With PBEsol, we obtain for Mn3Fe4 (100) (C2/m, no. 12) (8.0-Å-thick slab) a mean nearest-neighbour distance of 2.362 Å, an extent of the slab's atomic coordinates along the surface normal of 6.731 Å and a minimum atomic pair distance r_min of 2.338 Å.
With SOGGA, we obtain for the (110) surface of Mg4Sc3Ag (P4/mmm) (12.3 Å film) an E_vac − E_F of 3.78 eV.
Calculations on ZrTi6Ge4 (0001) (R-3m, no. 166) (7.0-Å-thick slab) with r²SCAN yield an E_surf of 1.85 J m-2.
Calculations on a cadmium atom occupying a copper lattice site in L12 Au3Cu (1 of 8 replaced) with HSE06 yield a ΔE_sub of -0.35 eV.
With PET-OMat-S (machine-learned potential), we obtain for Ir4Co (0001) (R-3m, no. 166) (10.8-Å-thick slab) an E_surf of 2.27 J m-2.
Calculations on PuS (Fm-3m) with PBEsol yield an average DOS within approximately ±0.4 eV of the Fermi level of 2.776 states/eV per atom, a near-E_F spin polarization of 87.69 %, a G_H of 51.06 GPa, an E_VRH of 128.6 GPa, a stiffness matrix element C11 of 246.5 GPa and a stiffness matrix element C12 of 10.15 GPa.
Calculations on Ti2VO4 (Fdd2, no. 43) with PBEsol yield a length of lattice vector a of 9.469 Å, a lattice parameter b of 10.01 Å, a lattice parameter c of 5.785 Å, a mass density of 5.104 g/cm3, a mean nearest-neighbour distance of 2.000 Å and a minimum atomic pair distance r_min of 1.980 Å.
Calculations on the (11-20) surface of Mg2BiN (R-3m) (9.9 Å film) with MS1 (remark: doubtful: it includes the strain energy of another functional's geometry) yield an E_surf of 1.13 J m-2.
Calculations on a neutral vacant tin site in YPdSn (P31m, no. 157) (27-atom host supercell, chemical potentials taken from the elemental phases) with MACE-MPA-0 (machine-learned potential) yield an E_f of 2.25 eV.
With optPBE-vdW, we obtain for the (101) surface of Ti3WIr2 (P4/mmm) (8.8 Å film) an average DOS within approximately ±0.2 eV of the Fermi level of 1.004 states/eV per atom.
With r²SCAN, we obtain for an arsenic atom occupying a tin lattice site (12-fold site) in Mn3Sn2Se2 (R-3m, no. 166) (1 of 8 replaced) (remark: doubtful: it includes the strain energy of another functional's geometry) a ΔE_sub of 0.14 eV.
Calculations on Co substituting for Ru in RuO2 (P42/mnm) (25% Co) with PBEsol yield an average DOS within approximately ±0.4 eV of the Fermi level of 0.596 states/eV per atom.